Simulation summary

polar o-phase (Pca21) ZrO$_{2}$ (111) film with 3 layers of metal ions and vacuum on both sides, polarization along the c axis, (1×2) surface cell, 1 O²⁻ added to the positive side and 1 removed from the negative side per 92 Å² / one-shot HSE06 on r2SCAN+rVV10 orbitals and geometries (remark: not checked against measurements) / surface energy (mean of both faces): 1.17 J/m2 / energy relative to the bulk monoclinic (P21/c) phase: 619.1 meV per cation / energy of the crystal that it was cut from relative to the bulk monoclinic (P21/c) phase: 62.4 meV per cation / energy change from the bare film (per pair of charges put on the faces, negative if favorable): -0.264 eV / change in ionisation energy from the bare film (from the bulk band edge, mean of both faces): -0.14 eV
substrate-free Hf$_{0.5}$Zr$_{0.5}$O$_{2}$ film 5 cation layers thick, cut parallel to the (001) plane of the antipolar Pbca crystal, indices based on a 10.0 × 5.2 × 5.1 Å unit cell, layered Hf/Zr ordering, bare surfaces / PBEsol on r2SCAN+rVV10 geometries (remark: not checked against measurements) / surface energy (mean of both faces): 1.77 J/m2 / energy relative to the bulk monoclinic (P21/c) phase: 622.7 meV per cation / energy of the crystal that it was cut from relative to the bulk monoclinic (P21/c) phase: 41.1 meV per cation / magnitude of the difference between its faces' vacuum levels: 0.00 eV
substrate-free HfO$_{2}$ film 8 cation layers thick, cut parallel to the (101) plane of the monoclinic P21/c crystal, clean surface / LDA on r2SCAN+rVV10 geometries (remark: not checked against measurements) / surface energy (mean of both faces): 2.01 J/m2 / energy relative to the bulk monoclinic (P21/c) phase: 640.4 meV per cation / magnitude of the difference between its faces' vacuum levels: 0.01 eV
free-standing (100) film of 2 cation layers cut from body-centred tetragonal (P42/mnm) ZnO, bare slab, Miller indices for a 5.5 × 5.5 × 3.3 Å cell / HSE06 on r2SCAN+rVV10 geometries (remark: not checked against measurements) / surface energy (mean of both faces): 0.61 J/m2 / energy relative to the bulk wurtzite (P63mc) phase: 388.0 meV per cation / energy of the crystal that it was cut from relative to the bulk wurtzite (P63mc) phase: 48.9 meV per cation / magnitude of the difference between its faces' vacuum levels: 0.00 eV
freestanding (210)-oriented film of rocksalt MgO (Fm-3m, 11 cation layers thick), clean surface / PBEsol on r2SCAN+rVV10 geometries (remark: not checked against measurements) / surface energy (mean of both faces): 1.75 J/m2 / energy relative to the bulk rock salt (Fm-3m) phase: 389.2 meV per cation / magnitude of the difference between its faces' vacuum levels: 0.00 eV
3-cation-layer free-standing (11$\bar{2}$0) slab of hexagonal wurtzite AlN (P63mc), clean surface / LDA on r2SCAN+rVV10 geometries (remark: not checked against measurements) / surface energy (mean of both faces): 2.67 J/m2 / energy relative to the bulk wurtzite (P63mc) phase: 1480.9 meV per cation / magnitude of the difference between its faces' vacuum levels: 0.00 eV
NiSi$_{2}$ (nickel disilicide) (Fm$\bar{3}$m, cubic), (1 1 1)-oriented surface, outer planes as cut: Si/Ni/Si/Si at depths of 0.0/0.8/1.6/3.1 Å / optB88-vdW//rev-vdW-DF2 (remark: not checked against measurements; in this method the crystal is unstable against its neighbouring phases) / surface energy: 1.10 J/m2
a free-standing (10-10) film of 12 cation layers cut from α (corundum, R-3c) Al2O3, indexed on a 4.8 × 4.8 × 13.0 Å cell, with 2 NH3 taken up on each face per 62 Å² cell / r2SCAN on r2SCAN+rVV10 geometries (remark: not checked against measurements) / surface energy (mean of both faces, relative to the crystal and free NH3 at 0 K): 1.46 J/m2 / energy relative to the bulk α (corundum, R-3c) phase and free NH3 at 0 K: 234.3 meV per cation / energy change from the bare film (per NH3 taken up, negative if favorable): -1.800 eV